Relaxed structures from a DFT study of Ca on Ga's site at the perfect basal screw dislocation in GaN (P63mc)

They can include metastable forms and reference structures, such as a clean host or a free molecule. Learned potentials proposed many of the starting structures, and made any amorphous part.

The defect in the dipole's cell (CaGa287N288, charge +1, net moment 0.4 μB), relaxed in r2SCAN:
576
Lattice="16.6421 -15.5336 1.5917 16.5744 15.5336 -1.592 0 0 12.7345" pbc="T T T"
N 23.27 7.454 -0.705
Ga 10.371 8.067 -0.61
N 12.212 7.442 -0.468
Ga 21.432 8.097 -0.531
N 21.436 10.049 -0.502
Ga 12.219 10.657 -0.469
N 21.441 4.862 -0.439
Ga 12.222 5.494 -0.416
N 17.74 7.455 -0.418
Ga 15.901 8.088 -0.4
N 15.902 10.038 -0.395
Ga 17.74 10.679 -0.396
N 15.906 4.864 -0.321
Ga 17.744 5.505 -0.34
N 17.737 12.63 -0.317
Ga 15.899 13.263 -0.284
N 12.203 2.262 -0.187
N 17.73 2.276 -0.159
Ga 15.898 2.916 -0.158
N 15.913 -0.318 0.138
Ga 17.737 0.332 0.117
N 21.489 -0.329 0.183
Ga 12.236 0.317 0.179
N 3.861 2.275 0.214
Ga 29.751 2.914 0.209
N 17.761 -2.907 0.33
Ga 15.925 -2.269 0.301
N 12.244 -2.914 0.388
Ga 21.473 -2.287 0.425
N 10.426 -0.32 0.376
Ga 23.329 0.268 0.449
N 26.04 2.234 0.376
Ga 10.411 -2.266 0.531
N 10.404 -5.49 0.649
Ga 7.605 2.903 0.563
N 7.612 4.851 0.619
Ga 26.054 5.489 0.616
Ga 23.309 -4.875 0.693
N 23.299 -2.932 0.703
Ga 6.7 -4.844 0.929
Ga 24.232 2.883 0.933
N 24.221 4.836 0.935
Ga 24.204 8.092 0.866
N 27.024 -5.521 0.972
N 6.689 -2.889 0.962
Ga 9.443 5.483 0.972
N 9.433 7.432 0.966
Ga 27.043 -2.293 1.111
N 20.504 7.456 1.071
Ga 13.138 8.081 1.132
N 13.142 10.028 1.129
Ga 20.504 10.68 1.108
N 28.874 -2.931 1.232
Ga 4.852 -2.27 1.175
N 9.391 2.247 1.243
N 13.147 4.857 1.199
Ga 20.507 5.504 1.155
N 14.977 7.45 1.191
Ga 18.664 8.092 1.167
N 18.665 10.043 1.185
Ga 14.979 10.671 1.2
N 27.096 -0.349 1.321
Ga 6.641 0.351 1.32
N 20.482 2.266 1.337
N 18.669 4.87 1.256
Ga 14.984 5.501 1.258
N 14.981 12.621 1.294
Ga 18.658 13.267 1.284
N 4.836 -0.318 1.396
N 14.968 2.271 1.449
Ga 13.137 2.912 1.394
Ga 18.658 2.919 1.407
N 32.542 -0.32 1.477
Ga 1.152 0.328 1.492
Ga 28.885 0.316 1.461
N 15.009 -13.263 1.735
N 18.692 -0.317 1.719
Ga 14.991 0.323 1.709
Ga 20.521 0.333 1.72
Ga 18.68 -12.612 1.759
N 13.168 -0.321 1.787
N 28.828 2.264 1.795
Ga 4.793 2.926 1.846
N 18.697 -10.663 1.918
Ga 15.017 -10.03 1.926
N 15.004 -2.909 1.907
Ga 18.694 -2.269 1.908
N 13.181 -10.673 1.989
Ga 20.534 -10.023 2.007
N 15.009 -8.08 1.996
Ga 18.695 -7.44 2.015
N 18.698 -5.49 2.005
Ga 15.008 -4.859 1.995
N 20.531 -2.904 2.021
Ga 13.168 -2.271 1.954
Ga 9.439 0.319 1.96
N 6.59 2.243 2.03
Ga 26.997 2.908 1.959
N 20.533 -8.076 2.106
Ga 13.169 -7.446 2.061
N 13.171 -5.497 2.074
Ga 20.538 -4.857 2.083
N 9.466 -8.09 2.225
N 9.461 -2.9 2.163
N 24.317 -0.341 2.155
N 26.997 4.854 2.172
Ga 6.662 5.487 2.203
Ga 24.238 -7.46 2.32
N 24.248 -5.508 2.303
Ga 9.471 -4.851 2.253
Ga 24.259 -2.283 2.298
N 7.635 -5.488 2.498
Ga 26.086 -4.876 2.546
Ga 7.638 -2.254 2.543
Ga 23.275 5.485 2.541
N 23.272 7.442 2.473
N 10.388 4.848 2.603
Ga 10.367 8.076 2.572
Ga 21.434 8.09 2.648
N 26.082 -2.928 2.654
N 23.203 2.225 2.69
N 21.432 4.873 2.748
N 12.208 7.446 2.716
N 21.437 10.044 2.68
Ga 12.212 10.663 2.713
N 3.921 -2.901 2.767
N 7.685 -0.31 2.759
Ga 10.377 2.906 2.833
Ga 12.22 5.497 2.768
Ga 17.742 5.507 2.842
N 17.739 7.457 2.765
Ga 15.899 8.09 2.783
N 15.901 10.04 2.79
Ga 17.74 10.679 2.786
Ga 29.787 -2.277 2.85
Ga 26.071 0.311 2.881
Ga 21.409 2.92 2.893
N 15.905 4.864 2.862
N 17.735 12.63 2.868
Ga 15.897 13.264 2.901
N 29.803 -0.328 3.036
Ga 3.9 0.34 3.038
N 12.202 2.262 2.995
N 17.725 2.273 3.021
Ga 15.894 2.915 3.025
N 2.077 -0.316 3.059
Ga 31.621 0.323 3.089
N 17.761 -13.26 3.33
Ga 15.931 -12.617 3.342
N 15.926 -0.317 3.312
Ga 17.757 0.328 3.282
N 21.445 -0.321 3.383
Ga 12.233 0.318 3.361
N 3.861 2.275 3.399
Ga 29.753 2.916 3.392
N 15.939 -10.668 3.504
Ga 17.775 -10.025 3.516
N 17.767 -2.903 3.507
Ga 15.929 -2.268 3.481
Ga 23.245 0.355 3.532
N 26.014 2.246 3.544
N 21.463 -10.659 3.6
Ga 12.255 -10.031 3.603
N 17.772 -8.076 3.6
Ga 15.932 -7.442 3.588
N 15.934 -5.492 3.588
Ga 17.772 -4.854 3.587
N 12.242 -2.915 3.571
Ga 21.463 -2.273 3.614
N 10.424 -0.32 3.559
N 12.241 -8.081 3.659
Ga 21.464 -7.445 3.712
N 21.47 -5.492 3.692
Ga 12.243 -4.863 3.67
Ga 10.41 -2.266 3.714
Ga 7.606 2.904 3.748
Ga 10.4 -7.446 3.803
N 10.404 -5.494 3.83
N 7.613 4.852 3.804
Ga 26.055 5.501 3.798
N 23.302 -8.094 3.889
Ga 23.308 -4.857 3.869
N 23.296 -2.903 3.867
Ga 24.203 8.095 4.043
Ga 6.699 -4.844 4.112
N 6.689 -2.889 4.145
Ga 24.221 2.916 4.147
N 24.223 4.862 4.121
N 9.431 7.439 4.148
N 27.016 -5.508 4.152
Ga 9.443 5.488 4.155
Ga 27.023 -2.274 4.284
Ga 20.499 5.515 4.34
N 20.501 7.464 4.254
Ga 13.135 8.085 4.315
Ga 18.661 8.095 4.35
N 13.137 10.034 4.31
Ga 20.504 10.681 4.289
N 28.855 -2.922 4.412
Ga 4.853 -2.269 4.358
N 9.392 2.247 4.428
N 13.145 4.859 4.382
N 18.662 4.874 4.439
Ga 14.981 5.503 4.441
N 14.975 7.453 4.374
N 18.665 10.046 4.368
Ga 14.975 10.674 4.383
N 27.041 -0.328 4.462
Ga 6.642 0.352 4.503
N 20.463 2.275 4.527
N 14.971 12.625 4.476
Ga 18.659 13.268 4.466
N 4.838 -0.318 4.579
Ga 28.85 0.32 4.627
N 14.965 2.271 4.631
Ga 13.134 2.913 4.577
Ga 18.642 2.924 4.592
N 32.538 -0.319 4.665
Ga 1.15 0.328 4.678
N 15.01 -13.263 4.92
Ga 18.68 -12.612 4.944
N 18.675 -0.317 4.902
Ga 14.99 0.322 4.883
Ga 20.494 0.343 4.916
N 13.167 -0.321 4.965
N 28.816 2.266 4.972
Ga 4.793 2.928 5.03
N 18.698 -10.663 5.102
Ga 15.018 -10.029 5.109
N 15.004 -2.909 5.086
Ga 13.168 -2.271 5.135
Ga 18.688 -2.268 5.093
Ga 9.44 0.319 5.144
Ga 26.99 2.918 5.13
N 13.183 -10.671 5.172
Ga 20.534 -10.023 5.19
N 15.009 -8.079 5.179
Ga 13.17 -7.444 5.243
Ga 18.695 -7.44 5.198
N 18.698 -5.49 5.188
Ga 15.008 -4.858 5.177
N 20.527 -2.901 5.204
N 6.59 2.244 5.214
N 20.533 -8.075 5.288
N 13.17 -5.495 5.256
Ga 20.537 -4.854 5.267
N 9.462 -2.899 5.346
N 24.289 -0.308 5.259
N 9.467 -8.081 5.409
Ga 9.472 -4.85 5.434
N 27 4.863 5.35
Ga 6.663 5.489 5.386
Ga 24.236 -7.451 5.502
N 24.243 -5.496 5.482
Ga 24.243 -2.253 5.465
N 7.635 -5.484 5.679
Ga 26.079 -4.862 5.727
Ga 7.638 -2.253 5.726
Ga 23.269 5.518 5.716
N 23.267 7.467 5.652
N 26.067 -2.91 5.831
N 10.387 4.849 5.785
Ga 10.365 8.082 5.753
Ga 21.429 8.102 5.831
N 3.922 -2.9 5.949
N 7.686 -0.309 5.942
N 23.195 2.269 5.857
N 21.429 4.89 5.931
N 12.206 7.449 5.899
N 17.737 7.46 5.948
N 21.435 10.053 5.864
Ga 12.209 10.666 5.897
Ga 29.775 -2.275 6.029
Ga 26.036 0.339 6.035
Ga 10.377 2.907 6.017
N 15.901 4.866 6.045
Ga 12.219 5.499 5.951
Ga 17.737 5.51 6.026
Ga 15.898 8.091 5.966
N 15.901 10.041 5.971
Ga 17.739 10.681 5.969
N 17.735 12.632 6.049
Ga 21.393 2.94 6.074
Ga 15.897 13.265 6.081
N 2.08 -0.316 6.241
N 29.77 -0.324 6.211
Ga 3.902 0.34 6.22
N 12.203 2.263 6.18
N 17.713 2.276 6.204
Ga 15.887 2.917 6.208
Ga 31.605 0.322 6.271
N 17.76 -13.259 6.515
Ga 15.929 -12.618 6.527
N 15.906 -0.319 6.49
Ga 12.236 0.318 6.544
Ga 17.73 0.329 6.458
N 21.434 -0.312 6.561
Ga 23.213 0.414 6.64
N 3.861 2.276 6.582
Ga 29.745 2.916 6.571
N 15.938 -10.669 6.689
Ga 17.774 -10.026 6.7
N 17.759 -2.908 6.686
Ga 15.924 -2.268 6.662
N 10.426 -0.32 6.742
N 26 2.267 6.711
N 21.464 -10.656 6.784
Ga 12.256 -10.027 6.784
N 12.242 -8.077 6.842
N 17.77 -8.078 6.782
Ga 15.931 -7.442 6.771
N 15.931 -5.493 6.771
Ga 17.769 -4.857 6.769
N 12.245 -2.912 6.754
Ga 21.456 -2.267 6.799
Ga 21.466 -7.447 6.893
N 21.472 -5.497 6.87
Ga 12.245 -4.86 6.853
Ga 10.411 -2.265 6.897
Ga 7.606 2.904 6.931
Ga 10.403 -7.436 6.984
N 10.405 -5.486 7.013
Ga 23.305 -4.848 7.049
N 23.295 -2.888 7.045
N 7.613 4.852 6.987
Ga 26.061 5.523 6.973
N 23.304 -8.091 7.072
Ga 24.203 8.099 7.228
N 27.01 -5.499 7.332
Ga 6.7 -4.843 7.295
N 6.69 -2.887 7.328
Ga 24.207 2.982 7.312
N 24.232 4.922 7.282
Ga 9.441 5.489 7.337
N 9.429 7.441 7.329
N 20.499 7.475 7.437
Ga 4.853 -2.269 7.541
Ga 27.011 -2.28 7.461
Ga 20.493 5.528 7.522
Ga 13.137 8.085 7.497
Ga 18.659 8.1 7.534
N 13.14 10.034 7.489
Ga 20.503 10.683 7.474
N 28.847 -2.916 7.596
N 26.999 -0.326 7.631
N 9.392 2.248 7.611
N 13.147 4.858 7.565
N 18.659 4.875 7.621
Ga 14.982 5.503 7.626
N 14.976 7.453 7.558
N 18.663 10.049 7.552
Ga 14.978 10.674 7.566
Ga 18.658 13.268 7.649
Ga 6.642 0.351 7.687
N 20.453 2.272 7.7
N 14.977 12.624 7.656
N 4.838 -0.318 7.762
N 32.538 -0.318 7.838
Ga 28.846 0.324 7.815
N 14.967 2.271 7.819
Ga 13.135 2.912 7.762
Ga 18.639 2.922 7.774
Ga 1.15 0.329 7.857
N 15.001 -13.263 8.103
Ga 18.681 -12.611 8.128
N 18.631 -0.321 8.062
Ga 14.992 0.322 8.07
Ga 20.46 0.327 8.101
N 13.168 -0.32 8.151
N 28.806 2.265 8.154
Ga 4.794 2.927 8.214
N 18.698 -10.661 8.286
Ga 15.016 -10.029 8.293
N 15.005 -2.908 8.272
Ga 13.169 -2.27 8.32
Ga 18.684 -2.268 8.269
N 24.397 -0.3 8.341
Ga 9.441 0.319 8.328
Ga 26.981 2.922 8.299
N 13.18 -10.672 8.355
Ga 20.535 -10.02 8.374
N 15.008 -8.079 8.363
Ga 13.169 -7.442 8.427
Ga 18.691 -7.445 8.382
N 13.17 -5.494 8.441
N 18.691 -5.498 8.37
Ga 15.009 -4.858 8.361
Ga 20.531 -4.871 8.442
N 20.511 -2.936 8.362
N 6.59 2.244 8.397
N 20.534 -8.071 8.473
N 9.463 -2.897 8.53
N 26.993 4.863 8.531
N 9.473 -8.063 8.59
Ga 9.472 -4.848 8.618
Ga 6.663 5.489 8.568
Ga 24.233 -7.444 8.686
N 24.238 -5.484 8.667
Ga 24.238 -2.266 8.654
N 23.269 7.467 8.84
N 7.635 -5.481 8.864
Ga 26.079 -4.862 8.914
Ga 7.638 -2.253 8.911
N 23.243 2.423 8.934
Ga 23.268 5.514 8.895
Ga 10.369 8.073 8.933
N 26.067 -2.905 9.019
N 10.388 4.85 8.968
Ga 21.43 8.1 9.018
N 21.434 10.052 9.049
N 3.921 -2.898 9.133
N 7.686 -0.309 9.127
N 21.421 4.911 9.11
Ga 12.221 5.496 9.135
N 12.21 7.445 9.081
N 17.739 7.458 9.134
Ga 12.216 10.664 9.079
Ga 29.783 -2.274 9.21
Ga 10.377 2.907 9.2
Ga 21.422 2.956 9.211
N 15.906 4.864 9.23
Ga 17.742 5.508 9.212
Ga 15.9 8.09 9.15
N 15.901 10.04 9.154
Ga 17.739 10.681 9.154
N 17.736 12.632 9.233
Ga 26.103 0.349 9.282
Ga 15.898 13.265 9.265
N 2.077 -0.315 9.423
N 29.789 -0.323 9.377
Ga 3.901 0.34 9.403
Ga 31.615 0.324 9.446
N 12.203 2.263 9.364
N 17.724 2.271 9.395
Ga 15.895 2.914 9.396
Ga 17.741 0.321 9.648
N 17.758 -13.258 9.697
Ga 15.926 -12.617 9.708
N 21.239 -0.399 9.698
N 15.912 -0.319 9.682
Ga 12.236 0.318 9.73
Ga 15.927 -2.269 9.849
N 3.861 2.275 9.765
Ga 29.743 2.916 9.756
N 15.937 -10.669 9.872
Ga 17.773 -10.027 9.884
N 12.245 -2.912 9.939
N 17.765 -2.905 9.874
N 10.426 -0.32 9.927
N 26.021 2.257 9.91
N 21.464 -10.657 9.967
Ga 12.254 -10.027 9.968
N 12.242 -8.078 10.026
N 17.769 -8.079 9.967
Ga 15.93 -7.442 9.955
N 15.931 -5.492 9.956
Ga 12.246 -4.859 10.038
Ga 17.771 -4.856 9.953
Ga 21.409 -2.278 9.965
Ga 21.467 -7.44 10.08
N 21.472 -5.485 10.06
Ga 10.412 -2.266 10.082
Ga 7.606 2.904 10.114
Ga 10.405 -7.432 10.169
N 10.406 -5.483 10.198
Ga 23.306 -4.828 10.238
N 23.292 -2.848 10.247
Ca 23.226 0.455 10.23
N 7.613 4.852 10.169
Ga 26.072 5.522 10.165
N 23.302 -8.091 10.253
Ga 24.251 3.01 10.432
Ga 24.203 8.094 10.415
N 27.021 -5.512 10.506
Ga 6.7 -4.843 10.48
N 6.689 -2.888 10.512
N 24.233 4.921 10.488
Ga 9.442 5.487 10.521
N 9.433 7.439 10.513
N 20.502 7.466 10.627
Ga 4.853 -2.269 10.725
Ga 27.033 -2.276 10.657
N 13.148 4.856 10.748
Ga 20.504 5.516 10.713
N 14.978 7.45 10.742
Ga 13.138 8.081 10.681
Ga 18.662 8.096 10.719
N 13.142 10.029 10.674
N 18.664 10.046 10.736
Ga 20.504 10.682 10.658
N 28.866 -2.923 10.775
N 27.081 -0.329 10.824
N 9.392 2.247 10.794
N 18.669 4.869 10.807
Ga 14.984 5.501 10.809
Ga 14.979 10.672 10.75
N 14.981 12.622 10.842
Ga 18.658 13.268 10.833
N 4.837 -0.318 10.946
Ga 6.642 0.351 10.871
N 20.495 2.263 10.876
Ga 13.137 2.911 10.946
N 32.538 -0.318 11.021
Ga 1.15 0.328 11.04
Ga 28.881 0.32 10.997
N 14.969 2.27 11.003
Ga 18.664 2.917 10.955
N 15.001 -13.262 11.284
Ga 18.68 -12.612 11.311
N 13.17 -0.321 11.337
N 18.634 -0.322 11.291
Ga 14.994 0.322 11.259
Ga 20.448 0.313 11.262
N 28.822 2.264 11.342
Ga 4.793 2.927 11.397
N 13.178 -10.672 11.537
N 18.698 -10.662 11.47
Ga 15.015 -10.03 11.476
N 15.008 -8.08 11.547
Ga 15.009 -4.858 11.546
N 15.006 -2.908 11.457
Ga 13.169 -2.27 11.505
Ga 18.682 -2.273 11.465
Ga 9.44 0.318 11.511
Ga 26.992 2.9 11.516
Ga 20.534 -10.022 11.556
Ga 13.168 -7.445 11.612
Ga 18.692 -7.442 11.566
N 13.17 -5.495 11.625
N 18.693 -5.493 11.555
Ga 20.533 -4.863 11.638
N 20.518 -2.917 11.582
N 6.59 2.244 11.58
N 20.533 -8.074 11.654
N 9.462 -2.899 11.714
N 26.995 4.849 11.719
N 9.473 -8.068 11.775
N 24.247 -5.493 11.845
Ga 9.472 -4.85 11.804
Ga 6.663 5.488 11.752
Ga 24.236 -7.45 11.865
Ga 24.308 -2.314 11.9
N 24.498 -0.439 11.913
N 7.635 -5.485 12.05
Ga 26.102 -4.893 12.098
Ga 7.638 -2.254 12.094
Ga 23.272 5.503 12.103
N 26.129 -2.964 12.209
N 23.23 2.184 12.19
N 10.388 4.848 12.152
N 3.921 -2.899 12.317
N 7.685 -0.309 12.31
Ga 29.787 -2.278 12.398
Ga 10.377 2.906 12.383
Ga 21.435 2.9 12.43
Ga 26.144 0.278 12.491
N 2.077 -0.315 12.607
N 29.799 -0.327 12.575
Ga 3.901 0.339 12.587
Ga 31.621 0.322 12.636
N 17.758 -13.259 12.88
Ga 15.927 -12.618 12.891
N 15.937 -10.669 13.055
Ga 17.774 -10.026 13.067
Ga 15.931 -7.443 13.139
N 15.931 -5.493 13.14
Ga 17.77 -4.857 13.139
N 21.463 -10.657 13.15
Ga 12.254 -10.033 13.155
N 12.24 -8.082 13.211
N 17.771 -8.077 13.151
N 21.468 -5.501 13.245
Ga 12.244 -4.862 13.222
Ga 21.463 -7.45 13.263
N 23.304 -8.093 13.436
Ga 10.402 -7.441 13.359
